Relaxed structures from a DFT study of B on Ga's site at the Sb core of the 30° Shockley partial in GaSb (F-43m)

They can include metastable forms and reference structures, such as a clean host or a free molecule. Learned potentials proposed many of the starting structures, and made any amorphous part.

The defect in the dipole's cell (BGa287Sb288), relaxed in r2SCAN:
576
Lattice="23.1983 -21.2788 1.0439 21.9976 21.2788 -0.9209 0 0 17.3492" pbc="T T T"
Sb 13.519 10.177 -0.39
Ga 16.045 11.053 -0.25
Ga 31.074 11.056 -0.311
Sb 18.607 6.637 -0.2
Sb 26.13 6.622 -0.164
Ga 21.118 7.514 -0.164
Ga 28.624 7.501 -0.223
Sb 21.093 10.169 -0.178
Sb 28.592 10.154 -0.225
Ga 23.601 11.051 -0.172
Sb 16.075 13.718 -0.221
Ga 26.11 14.594 -0.168
Ga 18.67 3.984 -0.13
Ga 26.201 3.969 -0.107
Sb 23.608 13.708 -0.135
Ga 18.6 14.597 -0.145
Sb 26.187 17.248 -0.109
Sb 18.67 17.255 -0.056
Ga 16.452 0.45 0.047
Ga 23.825 0.43 0.049
Ga 21.195 18.154 -0.028
Sb 14.008 -0.485 0.125
Sb 11.49 -4.146 0.312
Ga 13.96 -3.146 0.267
Ga 29.063 -3.099 0.263
Sb 31.693 -7.505 0.432
Sb 34.23 -3.878 0.433
Ga 11.578 -6.777 0.463
Ga 34.212 -6.564 0.534
Sb 9.075 -7.593 0.646
Ga 6.697 -3.135 0.736
Ga 36.778 -3.035 0.928
Sb 6.655 -0.462 0.915
Ga 4.219 0.477 1.032
Sb 44.6 -0.457 1.179
Ga 42.124 0.448 1.246
Sb 4.578 3.115 1.297
Sb 36.936 -0.389 1.407
Ga 7.144 3.954 1.357
Sb 7.188 6.625 1.469
Ga 37.316 4.062 1.624
Sb 37.351 6.702 1.662
Ga 9.719 7.492 1.687
Sb 12.363 3.038 1.832
Sb 34.832 3.221 1.826
Ga 32.361 7.564 1.799
Sb 32.34 10.204 1.829
Ga 12.258 11.095 1.751
Sb 10.363 -0.715 1.937
Ga 14.867 3.973 1.947
Sb 14.813 6.633 1.86
Sb 29.887 6.634 1.936
Sb 17.316 10.177 1.932
Ga 29.947 3.977 2.004
Sb 22.373 6.622 2.014
Ga 17.331 7.517 1.954
Ga 24.875 7.501 2.006
Sb 24.843 10.155 1.994
Ga 27.342 11.033 1.953
Ga 19.833 11.055 1.988
Sb 19.851 13.714 2.026
Sb 27.333 13.683 1.986
Ga 22.364 14.599 2.044
Sb 32.521 -0.437 2.131
Sb 19.937 3.089 2.064
Sb 27.462 3.085 2.065
Ga 22.441 3.968 2.076
Sb 22.435 17.256 2.125
Ga 24.953 18.149 2.093
Sb 25.127 -0.457 2.209
Ga 12.717 0.424 2.233
Ga 20.084 0.44 2.236
Ga 27.62 0.431 2.166
Ga 22.768 -17.265 2.347
Sb 17.592 -0.449 2.28
Sb 20.264 -18.164 2.382
Sb 22.832 -14.61 2.43
Ga 25.344 -13.726 2.439
Ga 22.824 -6.641 2.44
Sb 22.76 -3.987 2.37
Ga 17.705 -3.103 2.377
Ga 25.265 -3.109 2.373
Ga 17.846 -13.703 2.496
Sb 17.848 -11.054 2.524
Sb 25.368 -11.068 2.472
Ga 20.347 -10.174 2.474
Ga 27.885 -10.191 2.517
Sb 20.322 -7.521 2.458
Sb 27.876 -7.531 2.492
Ga 15.3 -6.654 2.534
Sb 15.21 -4.004 2.456
Sb 30.351 -3.981 2.476
Ga 32.863 -3.055 2.529
Ga 12.833 -10.181 2.648
Ga 30.392 -6.642 2.574
Ga 10.335 -3.289 2.575
Sb 32.944 -11.104 2.682
Sb 12.807 -7.527 2.669
Sb 35.481 -7.502 2.738
Ga 34.81 0.707 2.661
Ga 7.825 -6.721 2.831
Sb 7.845 -4.081 2.894
Ga 38.015 -6.653 2.981
Ga 8.125 0.435 2.963
Sb 38.072 -3.991 3.069
Ga 40.623 -3.125 3.166
Sb 3.064 -0.46 3.211
Ga 0.588 0.453 3.281
Sb 40.891 -0.469 3.399
Ga 38.424 0.399 3.503
Sb 8.445 3.05 3.524
Sb 38.538 3.093 3.736
Ga 36.103 7.583 3.843
Ga 11.004 3.881 3.923
Sb 10.999 6.572 3.891
Sb 13.521 10.181 3.949
Ga 33.626 4.172 3.986
Sb 33.588 6.78 3.981
Ga 13.518 7.502 4.002
Ga 31.091 11.051 4.024
Sb 18.599 6.63 4.14
Ga 28.634 7.512 4.112
Sb 28.597 10.163 4.111
Ga 16.044 11.064 4.089
Sb 16.067 13.73 4.121
Sb 16.149 3.091 4.16
Sb 31.209 3.09 4.157
Ga 18.664 3.974 4.214
Ga 26.202 3.965 4.228
Sb 26.14 6.62 4.17
Ga 21.111 7.508 4.175
Sb 21.089 10.165 4.159
Ga 23.596 11.048 4.167
Sb 23.609 13.706 4.203
Ga 18.594 14.599 4.198
Ga 26.113 14.591 4.173
Sb 26.168 17.251 4.25
Ga 31.275 0.408 4.309
Sb 23.71 3.083 4.254
Sb 18.657 17.258 4.292
Ga 21.182 18.153 4.31
Sb 21.382 -0.451 4.391
Sb 28.804 -0.458 4.39
Ga 16.275 0.445 4.419
Ga 23.871 0.432 4.369
Sb 24.006 -18.162 4.506
Ga 26.529 -17.265 4.519
Sb 18.982 -3.987 4.55
Ga 21.482 -3.104 4.521
Sb 13.77 -0.478 4.53
Ga 19.022 -17.268 4.571
Sb 19.08 -14.609 4.646
Sb 26.598 -14.608 4.609
Ga 21.581 -13.721 4.607
Sb 21.594 -11.064 4.641
Ga 24.102 -10.183 4.637
Sb 24.083 -7.527 4.619
Ga 26.595 -6.653 4.645
Ga 19.062 -6.639 4.625
Sb 26.535 -3.998 4.567
Ga 13.993 -3.126 4.648
Ga 29.045 -3.103 4.607
Ga 29.126 -13.738 4.67
Sb 29.16 -11.07 4.697
Ga 16.595 -10.172 4.701
Sb 16.567 -7.523 4.691
Sb 14.102 -11.056 4.789
Ga 31.685 -10.183 4.822
Sb 31.7 -7.505 4.767
Sb 34.251 -3.88 4.767
Ga 11.541 -6.648 4.855
Ga 34.222 -6.566 4.867
Sb 11.511 -3.984 4.856
Sb 9.07 -7.581 4.983
Ga 6.676 -3.144 5.109
Ga 36.823 -3.08 5.244
Sb 6.933 -0.48 5.197
Ga 34.9 0.702 5.174
Ga 4.431 0.451 5.329
Sb 44.519 -0.457 5.549
Ga 42.039 0.45 5.632
Sb 4.601 3.108 5.627
Sb 37.185 -0.46 5.688
Ga 7.145 3.974 5.685
Sb 7.197 6.639 5.798
Ga 37.34 4.077 5.917
Sb 37.354 6.719 5.993
Ga 9.727 7.499 6.019
Sb 34.875 3.201 6.075
Ga 12.26 11.101 6.089
Sb 12.322 3.026 6.189
Sb 14.8 6.621 6.204
Ga 32.351 7.575 6.185
Sb 32.337 10.211 6.19
Ga 14.847 3.955 6.293
Ga 29.936 3.981 6.304
Sb 22.377 6.623 6.349
Sb 29.879 6.636 6.277
Ga 17.322 7.509 6.293
Ga 24.878 7.5 6.338
Sb 17.312 10.171 6.267
Sb 24.842 10.153 6.331
Ga 19.83 11.048 6.325
Ga 27.34 11.028 6.292
Sb 27.328 13.678 6.332
Sb 32.747 -0.379 6.41
Sb 19.945 3.091 6.4
Sb 27.454 3.084 6.405
Ga 22.446 3.969 6.413
Sb 19.851 13.707 6.361
Ga 22.363 14.595 6.38
Ga 24.929 18.158 6.437
Ga 20.112 0.441 6.533
Ga 27.569 0.429 6.548
Sb 22.423 17.252 6.462
Sb 17.63 -0.453 6.552
Sb 25.089 -0.461 6.574
Sb 20.251 -18.163 6.723
Ga 22.76 -17.264 6.687
Sb 22.741 -3.989 6.71
Ga 17.737 -3.106 6.722
Ga 25.249 -3.113 6.712
Sb 22.828 -14.608 6.767
Ga 17.85 -13.695 6.828
Ga 25.34 -13.718 6.777
Sb 25.369 -11.06 6.807
Ga 20.344 -10.17 6.814
Sb 20.312 -7.517 6.801
Sb 27.887 -7.521 6.826
Ga 22.816 -6.642 6.78
Sb 15.256 -4.006 6.811
Sb 30.375 -3.96 6.806
Ga 32.892 -3.016 6.85
Ga 12.561 0.42 6.76
Sb 17.844 -11.046 6.864
Ga 27.889 -10.183 6.854
Ga 15.31 -6.658 6.867
Ga 30.407 -6.626 6.906
Sb 32.947 -11.099 7.019
Ga 12.842 -10.209 6.972
Sb 12.827 -7.568 6.975
Sb 35.478 -7.498 7.08
Ga 7.82 -6.73 7.177
Ga 10.309 -3.264 7.171
Ga 38.01 -6.647 7.333
Sb 7.821 -4.09 7.265
Sb 38.059 -3.983 7.437
Ga 40.607 -3.113 7.518
Sb 3.115 -0.451 7.473
Ga 7.942 0.479 7.492
Ga 0.638 0.457 7.559
Sb 10.289 -0.669 7.767
Sb 40.772 -0.448 7.794
Ga 38.284 0.489 7.939
Sb 8.397 3.09 7.882
Sb 38.511 3.15 8.081
Sb 10.987 6.584 8.233
Ga 36.102 7.585 8.189
Ga 10.979 3.899 8.272
Ga 33.641 4.009 8.297
Sb 33.624 6.667 8.306
Ga 13.512 7.505 8.342
Sb 13.521 10.183 8.286
Ga 16.048 11.057 8.426
Ga 31.073 11.066 8.366
Sb 16.17 3.09 8.495
Sb 31.175 3.119 8.483
Ga 18.672 3.985 8.548
Sb 18.607 6.639 8.476
Sb 26.129 6.62 8.511
Ga 21.118 7.513 8.511
Ga 28.624 7.501 8.454
Sb 21.09 10.168 8.499
Sb 28.592 10.152 8.45
Ga 23.597 11.047 8.505
Sb 16.078 13.722 8.456
Sb 23.6 13.703 8.544
Ga 18.603 14.599 8.533
Ga 26.1 14.588 8.513
Ga 31.403 0.475 8.553
Sb 23.706 3.081 8.595
Ga 26.2 3.967 8.568
Sb 26.132 17.244 8.594
Sb 18.677 17.257 8.624
Sb 21.331 -0.452 8.742
Sb 28.909 -0.449 8.687
Ga 23.822 0.428 8.723
Ga 16.456 0.452 8.73
Ga 21.205 18.154 8.657
Sb 24.014 -18.16 8.835
Ga 26.534 -17.264 8.845
Sb 14.014 -0.481 8.821
Ga 19.02 -17.264 8.914
Sb 26.603 -14.607 8.938
Ga 21.58 -13.721 8.945
Sb 18.972 -3.984 8.914
Sb 26.547 -3.99 8.897
Ga 21.473 -3.104 8.871
Ga 29.06 -3.099 8.935
Sb 19.077 -14.605 8.983
Ga 29.13 -13.737 9.005
Sb 21.599 -11.063 8.975
Sb 29.16 -11.07 9.034
Ga 16.584 -10.175 9.045
Ga 24.107 -10.181 8.974
Sb 16.551 -7.523 9.042
Sb 24.091 -7.524 8.952
Ga 19.048 -6.638 8.971
Ga 26.604 -6.647 8.979
Ga 14.022 -3.143 8.999
Sb 31.694 -7.504 9.106
Sb 34.232 -3.877 9.106
Sb 14.082 -11.04 9.15
Ga 31.684 -10.183 9.16
Ga 11.605 -6.807 9.2
Ga 34.214 -6.563 9.208
Sb 9.079 -7.582 9.322
Sb 11.612 -4.194 9.26
Ga 6.617 -3.128 9.448
Ga 36.781 -3.035 9.601
Sb 6.652 -0.45 9.601
Ga 4.216 0.481 9.716
Sb 44.603 -0.456 9.853
Ga 42.126 0.448 9.919
Sb 4.568 3.122 9.976
Ga 7.121 3.991 10.043
Sb 36.938 -0.389 10.078
Sb 7.181 6.651 10.15
Ga 37.317 4.059 10.294
Sb 37.353 6.699 10.332
Ga 9.719 7.498 10.366
Ga 12.259 11.098 10.428
Sb 12.361 3.051 10.506
Sb 34.833 3.219 10.499
Sb 14.814 6.638 10.537
Ga 32.362 7.565 10.475
Sb 32.341 10.205 10.505
Ga 14.868 3.979 10.622
Sb 29.888 6.635 10.613
Ga 17.333 7.52 10.63
Sb 17.317 10.179 10.609
Ga 27.344 11.037 10.627
Sb 10.365 -0.67 10.698
Sb 19.94 3.09 10.741
Sb 27.463 3.086 10.74
Ga 29.948 3.978 10.679
Sb 22.375 6.624 10.69
Ga 24.877 7.504 10.68
Sb 24.845 10.157 10.67
Ga 19.834 11.057 10.666
Sb 19.852 13.715 10.705
Sb 27.337 13.688 10.662
Ga 22.365 14.6 10.726
Sb 32.52 -0.438 10.804
Ga 27.621 0.432 10.84
Ga 22.443 3.97 10.751
Sb 22.438 17.256 10.821
Ga 24.956 18.15 10.812
Sb 25.128 -0.457 10.882
Ga 12.732 0.445 10.93
Ga 20.094 0.441 10.913
Ga 22.769 -17.265 11.021
Sb 22.762 -3.988 11.042
Ga 25.267 -3.109 11.046
Sb 17.607 -0.451 10.957
Sb 20.265 -18.165 11.055
Sb 22.834 -14.609 11.102
Ga 25.346 -13.726 11.113
Sb 25.368 -11.068 11.145
Ga 20.349 -10.175 11.147
Sb 20.323 -7.522 11.13
Ga 22.825 -6.642 11.113
Sb 30.351 -3.981 11.148
Ga 17.711 -3.104 11.09
Ga 17.848 -13.704 11.169
Sb 17.85 -11.054 11.196
Ga 27.886 -10.193 11.194
Sb 27.877 -7.532 11.166
Ga 15.297 -6.651 11.224
Ga 30.393 -6.642 11.248
Sb 15.214 -4 11.205
Ga 32.863 -3.055 11.202
Ga 34.811 0.705 11.333
Sb 32.944 -11.1 11.359
Ga 12.836 -10.182 11.359
Sb 12.807 -7.528 11.416
Sb 35.481 -7.501 11.414
Ga 10.337 -3.24 11.418
Ga 7.83 -6.714 11.507
Sb 7.845 -4.072 11.564
Ga 38.015 -6.652 11.656
Sb 38.073 -3.991 11.744
Ga 8.11 0.462 11.659
Ga 40.623 -3.125 11.842
Sb 3.054 -0.457 11.891
Ga 0.58 0.455 11.959
Sb 40.892 -0.469 12.073
Ga 38.425 0.396 12.176
Sb 8.43 3.072 12.196
Sb 38.539 3.089 12.406
Ga 36.11 7.562 12.52
Ga 10.996 3.874 12.603
Sb 10.996 6.567 12.569
Sb 13.52 10.178 12.625
Ga 33.626 4.169 12.66
Sb 33.59 6.776 12.655
Ga 13.515 7.497 12.679
Ga 31.096 11.051 12.699
Sb 16.149 3.088 12.834
Sb 31.209 3.088 12.831
Sb 18.601 6.631 12.815
Sb 26.143 6.626 12.845
Ga 28.636 7.518 12.788
Sb 21.094 10.169 12.835
Sb 28.601 10.17 12.786
Ga 16.042 11.061 12.765
Ga 23.603 11.054 12.843
Sb 16.065 13.728 12.798
Sb 23.714 3.087 12.93
Ga 18.665 3.975 12.889
Ga 26.205 3.97 12.904
Ga 21.113 7.512 12.851
Sb 23.619 13.712 12.881
Ga 18.591 14.598 12.876
Ga 26.125 14.6 12.852
Ga 23.878 0.435 13.045
Ga 31.276 0.406 12.983
Sb 18.651 17.256 12.971
Sb 26.227 17.256 12.953
Ga 21.174 18.152 12.994
Sb 21.392 -0.45 13.067
Sb 28.805 -0.458 13.064
Ga 16.3 0.445 13.095
Sb 24.002 -18.16 13.184
Ga 19.022 -17.27 13.243
Ga 26.525 -17.262 13.2
Sb 19.011 -3.992 13.236
Sb 26.539 -3.998 13.239
Ga 21.503 -3.103 13.201
Sb 13.803 -0.481 13.199
Sb 19.083 -14.612 13.318
Sb 26.596 -14.606 13.288
Ga 21.583 -13.723 13.28
Sb 21.597 -11.066 13.313
Ga 24.104 -10.184 13.311
Sb 24.086 -7.528 13.292
Ga 26.597 -6.654 13.319
Ga 19.071 -6.645 13.303
Ga 29.047 -3.103 13.281
Ga 29.124 -13.737 13.36
Sb 29.159 -11.069 13.379
Ga 16.603 -10.178 13.378
Sb 16.578 -7.53 13.368
Sb 31.699 -7.504 13.442
Sb 34.249 -3.881 13.441
Ga 13.921 -3.128 13.388
Sb 14.118 -11.083 13.472
Ga 31.684 -10.182 13.5
Ga 34.221 -6.566 13.542
Ga 11.517 -6.579 13.588
Sb 9.075 -7.579 13.658
Sb 11.383 -3.885 13.816
Ga 6.757 -3.144 13.814
Ga 34.9 0.699 13.846
Ga 36.821 -3.08 13.918
Sb 6.908 -0.476 13.863
Ga 4.411 0.455 14.008
Sb 44.512 -0.457 14.226
Ga 42.034 0.45 14.308
Sb 4.602 3.109 14.306
Sb 37.185 -0.461 14.362
Ga 7.154 3.953 14.382
Sb 7.197 6.624 14.485
Ga 37.344 4.064 14.592
Sb 34.875 3.197 14.749
Sb 37.362 6.702 14.668
Ga 9.725 7.494 14.697
Ga 12.257 11.098 14.764
Sb 12.298 2.969 14.866
Sb 14.79 6.598 14.878
Ga 32.354 7.571 14.858
Sb 17.308 10.161 14.942
Sb 32.34 10.206 14.863
Ga 14.825 3.923 14.965
Ga 29.938 3.981 14.978
Sb 22.385 6.634 15.024
Sb 29.88 6.636 14.951
Ga 17.314 7.496 14.967
Ga 24.889 7.516 15.012
Sb 24.862 10.175 15.005
Ga 19.827 11.044 15
Ga 27.364 11.065 14.967
Sb 19.851 13.703 15.035
Sb 27.373 13.727 15.005
Sb 32.747 -0.38 15.085
Sb 19.951 3.096 15.074
Sb 27.455 3.085 15.08
Ga 22.452 3.978 15.087
Ga 22.363 14.594 15.054
Sb 22.429 17.251 15.136
Ga 24.939 18.152 15.111
Sb 17.645 -0.453 15.229
Sb 25.093 -0.46 15.25
Ga 20.124 0.446 15.209
Ga 27.572 0.431 15.224
Sb 20.248 -18.163 15.399
Ga 22.756 -17.264 15.364
Sb 22.827 -14.607 15.444
Sb 22.759 -3.99 15.387
Ga 17.754 -3.105 15.393
Ga 25.262 -3.111 15.388
Ga 12.531 0.337 15.404
Ga 17.855 -13.703 15.502
Ga 25.338 -13.717 15.455
Sb 17.853 -11.054 15.538
Sb 25.369 -11.06 15.484
Ga 20.351 -10.175 15.489
Ga 27.888 -10.182 15.534
Sb 20.323 -7.523 15.476
Sb 27.887 -7.52 15.503
Ga 15.316 -6.664 15.54
Ga 22.824 -6.643 15.456
Sb 15.274 -4.011 15.485
Sb 30.375 -3.96 15.481
Ga 32.892 -3.017 15.525
Ga 12.848 -10.228 15.639
Sb 12.837 -7.589 15.639
Ga 30.406 -6.625 15.581
Sb 32.945 -11.103 15.695
Sb 35.475 -7.501 15.755
Ga 7.878 -6.666 15.849
Sb 8.091 -4.007 15.93
B 10.296 -3.254 15.887
Ga 38.006 -6.649 16.008
Sb 38.051 -3.984 16.112
Sb 3.104 -0.455 16.148
Ga 7.989 0.39 16.145
Ga 40.597 -3.114 16.193
Ga 0.631 0.458 16.235
Sb 10.287 -0.942 16.329
Sb 40.768 -0.449 16.471
Ga 38.281 0.487 16.617
Sb 8.433 3.02 16.554
Sb 38.51 3.147 16.761
Ga 10.989 3.886 16.949
Sb 10.989 6.572 16.906
Ga 36.107 7.57 16.858
Ga 33.642 4.006 16.971
Sb 33.625 6.663 16.98
Ga 13.511 7.498 17.015
Ga 31.404 0.474 17.228
Sb 16.166 3.085 17.167
Sb 31.175 3.117 17.157
Sb 23.707 3.083 17.269
Sb 21.335 -0.451 17.419
Sb 28.911 -0.449 17.362
Sb 24.012 -18.16 17.511
Ga 26.535 -17.266 17.523
Ga 21.487 -3.103 17.542
Ga 19.018 -17.265 17.591
Sb 26.602 -14.609 17.615
Ga 21.579 -13.722 17.622
Sb 24.093 -7.524 17.63
Ga 19.056 -6.642 17.641
Sb 18.991 -3.987 17.577
Sb 26.55 -3.989 17.576
Sb 19.077 -14.607 17.661
Ga 29.131 -13.744 17.685
Sb 21.601 -11.064 17.653
Sb 29.16 -11.075 17.711
Ga 16.59 -10.183 17.715
Ga 24.107 -10.181 17.651
Sb 16.562 -7.531 17.71
Ga 26.605 -6.646 17.655
Sb 14.092 -11.058 17.812
Ga 31.683 -10.184 17.834
